We ran r2SCAN on a (101) slab of PtBe2B2 (platinum beryllium boride) (Aea2, #41) (remark: may be polar) and found that its surface energy σ is 1.74 J/m2.

When a (310) slab of LiFe4N4 (lithium iron nitride) (I4/m, #87) is calculated with r2SCAN, the surface energy σ is 1.37 J/m2.

We ran r2SCAN on the (001) surface of TaV5C3 (C2/m) and found that its surface energy σ is 2.82 J/m2.

When a (0001) slab of NaInSnSb (sodium indium tin antimonide) (R-3m, #166) is calculated with r2SCAN+rVV10, the surface energy σ is 0.28 J/m2.

We ran r2SCAN on a (111) slab of V2SiS4 (Fd-3m, #227) (remark: may be polar) and found that its surface energy σ is 0.91 J/m2.

We ran r2SCAN+rVV10 on a (0001) slab of TlNdTe2 (thallium neodymium telluride) (R-3m, #166) and found that its surface energy σ is 0.31 J/m2.

When the (101) surface of KLiLa5MoTc4O18 (Pc) is calculated with r2SCAN (remark: may be polar), the surface energy σ is 1.28 J/m2.

When a (221) slab of Cr6PdGa4 intermetallic (Cmc2_1, #36) is calculated with r2SCAN, the surface energy σ is 1.70 J/m2.

We ran r2SCAN on a (210) slab of MoN9 (molybdenum nitride) (I4/m, #87) and found that its surface energy σ is 0.03 J/m2.

When a (0001) slab of Ta2NbMn3 intermetallic (P-3m1, #164) (no spin) is calculated with r2SCAN, the surface energy σ is 3.50 J/m2.

We ran r2SCAN on a (10-11) slab of Os2Re2ScB3C2 (P6_3/mmc, #194) and found that its surface energy σ is 2.94 J/m2.

When a (010) slab of Sr2RhO5 (strontium rhodium oxide) (P2_1/c, #14) is calculated with r2SCAN, the surface energy σ is 0.93 J/m2.

When the (-112) surface of BaLa3Y2ScHfO12 (P1) is calculated with r2SCAN, the surface energy σ is 1.22 J/m2.

We ran r2SCAN on the (141) surface of AgHg6InSi4O4F24 (P1) and found that its surface energy σ is 0.31 J/m2.

We ran r2SCAN on a (110) slab of ZrMoN2 (zirconium molybdenum nitride) (Pnma, #62) and found that its surface energy σ is 2.15 J/m2.

We ran r2SCAN+U on a (100) slab of FeCuTmBaO5 (P4mm, #99) and found that its surface energy σ is 1.34 J/m2.

When a (010) slab of Cs3SrPtBi intermetallic (Pmn2_1, #31) is calculated with r2SCAN, the surface energy σ is 0.20 J/m2.

We ran r2SCAN on a (10-10) slab of hexagonal FeGe (P6/mmm, #191) and found that its surface energy σ is 1.28 J/m2.

When a (10-15) slab of ZnWN2 (zinc tungsten nitride) (P3m1, #156) is calculated with r2SCAN (remark: may be polar), the surface energy σ is 2.12 J/m2.

When a (20-21) slab of MoRe4C3 (molybdenum rhenium carbide) (P-6m2, #187) is calculated with r2SCAN, the surface energy σ is 3.72 J/m2.

When a (012) slab of Mn2RhPt intermetallic (Pmmm, #47) is calculated with r2SCAN, the surface energy σ is 1.93 J/m2.

We ran r2SCAN on the (10-10) surface of FeGa2Al6 (P-62m) and found that its surface energy σ is 0.88 J/m2.

When the (321) surface of PtBe (P213) is calculated with r2SCAN, the surface energy σ is 1.92 J/m2.

Experiment gives GaAs (zinc-blende, F-43m) a surface energy of 0.86 J/m² ((110) face). When a (100) slab of ZB GaAs is calculated with r2SCAN, the surface energy σ is 0.97 J/m2.

When a (101) slab of NbAg2SbO6 (C2/m, #12) is calculated with r2SCAN, the surface energy σ is 0.79 J/m2.

We ran r2SCAN on a (110) slab of Na7VO6 (sodium vanadium oxide) (P2_13, #198) and found that its surface energy σ is 0.52 J/m2.

We ran r2SCAN on a (013) slab of Li15Mn4O13P7 (P2, #3) (remark: perhaps lowered by a distortion) and found that its surface energy σ is 0.93 J/m2.

When a (001) slab of YZrMn2C2 (yttrium zirconium manganese carbide) (P-4m2, #115) is calculated with r2SCAN+rVV10, the surface energy σ is 2.00 J/m2.

When a (110) slab of CoS2 (cobalt sulfide) (Pa-3, #205) is calculated with r2SCAN+rVV10, the surface energy σ is 1.17 J/m2.

We ran r2SCAN on a (10-13) slab of AlSiCN (P3m1, #156) (remark: may be polar) and found that its surface energy σ is 3.05 J/m2.

When a (203) slab of Co2Rh intermetallic (Pnma, #62) is calculated with PBEsol, the surface energy σ is 2.45 J/m2.

We ran r2SCAN on a (010) slab of TlCoO2 (thallium cobalt oxide) (Cmc2_1, #36) and found that its surface energy σ is 0.33 J/m2.